A (110)-oriented surface of Pb3Se2Te [#139] (film thickness 6.2 Å) was studied in PBEsol, where its mean nearest-neighbour (NN) spacing equals 2.884 angstrom, its film thickness (nucleus to nucleus) equals 3.438 angstrom and its minimum interatomic distance equals 2.806 angstrom.
Within SevenNet-l3i5 (machine-learned potential), ordered GaTe0.25Se0.25S0.5 [#6] is found to have an average volume per atom of 27.0 Å3/atom.
A sheet of ZrTe2 (zirconium(IV) telluride) [#164] (number of layers: 1) was studied in PBE+D3(BJ), where its mean nearest-neighbour (NN) spacing equals 2.892 angstrom, its out-of-plane distance between the outermost atoms equals 3.669 angstrom and its lattice parameter a equals 3.873 angstrom.
Within PBE, a (110)-oriented surface of cubic cadmium monosulfide [#216] (film thickness 14.6 Å) is found to have a mean nearest-neighbour (NN) spacing of 2.525 angstrom, a film thickness (nucleus to nucleus) of 12.85 angstrom and a minimum interatomic distance of 2.477 angstrom.
Within LDA, Zn on the B site (next to 3 As and 1 Sb) in GaB2AsSb2 [#156] (1 in every 8 substituted) (remark: doubtful: it includes the strain energy of another functional's geometry) is found to have a ΔE_sub of -1.84 eV.
intermetallic MnCoAlIn [#74] was studied in revPBE, where its net magnetization equals 0.64 μB/atom.
In on the Li site in LiNa2SbO4 [#187] (ε_biaxial = -1%, strain plane (0001) in the ordered-cell basis, doping level 1/4) was studied in PBEsol, where its lattice parameter a equals 3.566 angstrom, its cell length c equals 9.529 angstrom, its avg. dopant–NN distance (3 neighbors) equals 2.069 angstrom and its relative change in volume per atom equals 2.300 %.
A sheet of Pt3Te2Se4 was studied in rev-vdW-DF2, where its conduction band minimum below the vacuum level equals 4.25 eV.
Within PW91, a (100)-oriented surface of rubidium gold sulfide RbAuS [#63] (film thickness 16.5 Å) is found to have an ionization potential (IP) of 4.21 eV.
A neutral Se-on-Zr antisite in ZrSSe [#186] (cell size N_atoms = 24) was studied in rev-vdW-DF2, where its density of electronic states g(E) within roughly 0.4 eV on either side of the Fermi level equals 0.236 states/eV per atom.
Within PBEsol, La4O4TeSe [#10] is found to have an average volume per atom of 21.0 Å3/atom.
intermetallic CoNi2 [#164] was studied in PET-OMat-S (machine-learned potential), where its average volume per atom equals 10.8 Å3/atom.
Bi substituting for Sn (next to 4 Ge) in Sn2Ge5Si [R3m] (12.5% Bi) was studied in PBE, where its density of electronic states g(E) within roughly 0.4 eV on either side of the Fermi level equals 0.135 states/eV per atom.
A neutral N vacancy (site 1 of 2) in beta-trisilicon tetranitride [#176] (cell size N_atoms = 28) was studied in LAK, where its total magnetic moment per cell equals 1 μB and its maximum spin magnetic moment on a single atom equals 0.118 μB.
A neutral Ti-on-Pt antisite in titanium platinum nickel silicide Ti2PtNiSi2 [#26] (relative to the pure elements, supercell of 24 atoms) was studied in LDA (remark: doubtful: it includes the strain energy of another functional's geometry), where its energy of formation equals 1.71 eV.
Neutral interstitial O in hafnium tungsten nitride HfWN2 [#187] (relative to the pure elements, supercell of 36 atoms) was studied in PBE, where its energy of formation equals 2.28 eV.
TiMo4 [Fmmm] was studied in PBE, where its density of electronic states g(E) within roughly 0.2 eV on either side of the Fermi level equals 0.825 states/eV per atom.
intermetallic CuAl7 [#10] was studied in PBEsol, where its density of electronic states g(E) within roughly 0.4 eV on either side of the Fermi level equals 0.389 states/eV per atom.
Within PBEsol, a (110)-oriented surface of CsCl-type YAg (film thickness 7.6 Å) is found to have a computed electronic band gap of 0.00 eV. In the lab, bulk YAg (B2 (CsCl type), Pm-3m) shows a band gap of 0 eV (a metal, no gap).
Within PBEsol, a (010)-oriented surface of Ti2CN [#12] (film thickness 4.5 Å) is found to have a mean nearest-neighbour (NN) spacing of 2.064 angstrom, a film thickness (nucleus to nucleus) of 3.103 angstrom and a minimum interatomic distance of 2.013 angstrom.
In2GaAlN4 [Cm] was studied in PBE, where its average volume per atom equals 13.5 Å3/atom.
A (101)-oriented surface of CuO (copper monoxide) [#131] (film thickness 10.3 Å) was studied in PBE, where its electron work function equals 5.41 eV. Experiment gives CuO (C2/c) a work function of 5.34 eV (photoemission).
A (110)-oriented surface of zinc-blende boron monophosphide [#216] (film thickness 7.9 Å) was studied in LDA, where its computed electronic band gap equals 0.38 eV. Experiment gives bulk BP (adamantine, F-43m) a band gap of 2.0 eV (300 K).
Ta substituting for Nb in Nb2C [P-3m1] (1 in 18) was studied in PBE, where its ΔE_sub equals -0.15 eV.
A neutral N vacancy (next to 6 Al) in ordered Sc0.25Al0.75N [#221] (relative to the pure elements, supercell of 32 atoms) was studied in r²SCAN, where its energy of formation equals 6.16 eV.
Within PBEsol, ordered Mg0.5Zn0.5O [#115] is found to have a C44 of 69.44 GPa, a Poisson's ratio (Voigt–Reuss–Hill average) of 0.356, a longitudinal sound speed in the polycrystalline material of 6.657 km/s, a transverse acoustic velocity v_T in polycrystalline form of 3.150 km/s and a Debye temperature (elastic) of 462.9 K.
Sb on the Se site (site 1 of 2) in ordered CdS0.6Se0.4 [#160] (12.5% Sb doping) was studied in B3LYP (remark: doubtful), where its total magnetic moment per cell equals 1 μB and its maximum spin magnetic moment on a single atom equals 0.284 μB.
Within LDA (VWN), a sheet of O1-CoO2 [P-3m1] (4 layers) is found to have a net magnetization of 0.24 μB/atom.
Within MACE-MPA-0 (machine-learned potential), Li2SO [#186] (remark: doubtful: the cell and its end members may not have kept one structure) is found to have an excess enthalpy over a mechanical mixture of P63/mmc LiO and P63/mmc LiS of -1.816 meV per atom.
Within PBE, a (001)-oriented surface of IrS2 (iridium disulphide) [#205] (film thickness 8.5 Å) (remark: doubtful: it includes the strain energy of another functional's geometry) is found to have an E_surf of 0.55 J/m^2.
Within PBEsol, the (010) surface of BaSr [Cmmm] (6.7 Å film) is found to have a density of electronic states g(E) within roughly 0.2 eV on either side of the Fermi level of 1.387 states/eV per atom.
Within PBE, epsilon-SnCu3 [#59] is found to have a density of electronic states g(E) within roughly 0.2 eV on either side of the Fermi level of 0.261 states/eV per atom.